Simulation summary

PET-MAD-S 1.6 (machine-learned potential) predicts that a (001)-oriented HfPdSi surface in Pnma (3.8 Å film) has a γ_surf of 2.32 J m⁻².

In the lab, TiO2 (rutile, P42/mnm) shows a mean surface energy of 2.2 J/m² (surface enthalpy). PBEsol gives the (100) surface of baddeleyite-type TiO2 in P21/c (9.4 Å film) a γ_surf of 1.21 J m⁻².

PBEsol predicts that the (0001) surface of rhombohedral Sb in R-3m (11.1 Å film) has a γ_surf of 0.29 J m⁻².

EAM (force field) gives a (110)-oriented W4Mo3 surface in I4/mmm (8.9 Å film) a γ_surf of 2.41 J m⁻².

PBE gives a (11-20)-oriented MgSiN2 surface in R-3m (8.5 Å film) (remark: doubtful: it includes the strain energy of another functional's geometry) a γ_surf of 1.96 J m⁻².

MACE-MPA-0+D3(BJ) (machine-learned potential) gives a (10-11)-oriented alpha-Ga2O3 surface (6.3 Å film) a γ_surf of 0.99 J m⁻².

PBEsol predicts that the (0001) surface of K3P in P63/mmc (5.1 Å film) (remark: doubtful: it includes the strain energy of another functional's geometry) has a γ_surf of 0.24 J m⁻².

rSCAN gives the (100) surface of tetragonal ZrOS in P4/nmm (3.6 Å film) (remark: doubtful: it includes the strain energy of another functional's geometry) a γ_surf of 0.44 J m⁻².

SCAN gives the (010) surface of NaLiSb2Se4 in Cm (11.5 Å film) (remark: doubtful: it includes the strain energy of another functional's geometry) a γ_surf of 0.18 J m⁻².

r2SCAN predicts that a (110)-oriented zinc blende AlAs surface in F-43m (4.1 Å film) has a γ_surf of 0.69 J m⁻².

PBE predicts that a (100)-oriented CoAsP surface in P2_1 (15.6 Å film) has a γ_surf of 1.00 J m⁻².

MACE-MPA-0 (machine-learned potential) gives a (110)-oriented La2CuSi surface in P4/mmm (7.7 Å film) a γ_surf of 0.70 J m⁻².